rMS-RPBEl gives a (11-20)-oriented surface of rhombohedral ZrNb$_{3}$C$_{3}$ (No. 160) (7.9 Å thick layer) (remark: doubtful: it includes the strain energy of another functional's geometry) a surface energy γ of 2.8 J/m².

DFT-PBEsol gives a (11-20)-oriented surface of trigonal HgSbP (No. 156) (9.6 Å thick layer) a surface energy γ of 0.4 J/m².

DFT-r2SCAN predicts that a (1 0 0)-oriented surface of orthorhombic Ni$_{5}$In (No. 65) (3.6 Å thick layer) (remark: doubtful) has a surface energy γ of 1.9 J/m².

DFT-r2SCAN gives a (11-20)-oriented surface of rhombohedral Hf$_{3}$ZrCN$_{2}$ (No. 160) (4.8 Å thick layer) a surface energy γ of 2.7 J/m².

r²SCAN+rVV10 gives a (1 0 0)-oriented surface of orthorhombic ZrTa$_{2}$C (No. 65) (9.6 Å thick layer) (remark: doubtful: it includes the strain energy of another functional's geometry) a surface energy γ of 2.5 J/m².

DFT-r2SCAN gives a (0 1 0)-oriented surface of orthorhombic Y$_{7}$Pd$_{2}$Se$_{2}$ (No. 44) (15.2 Å thick layer) a surface energy γ of 1.4 J/m².

TM predicts that a (1 0 0)-oriented surface of monoclinic RbO$_{8}$ (No. 12) (7.0 Å thick layer) (remark: doubtful: it includes the strain energy of another functional's geometry) has a surface energy γ of 0.1 J/m².

HISS gives a (1 0 0)-oriented surface of tetragonal Mo$_{2}$RuNi (No. 139) (5.7 Å thick layer) (remark: doubtful: it includes the strain energy of another functional's geometry) a surface energy γ of 3.4 J/m².